Calculated properties

With DFT (LDA), we obtain for manganese disulfide (MnS2) in #227 (remark: doubtful: the average over energy may be far from the value at the Fermi level itself, and can even change the other way) a density of states within about 0.4 eV of the Fermi level of 0.495 states/eV per atom. With DFT (PBE), we obtain for stishovite (silica) (remark: doubtful: the differences between the cells may be largely numerical noise or rounding) a hole mass (harmonic mean over directions) of 1.270 m_e.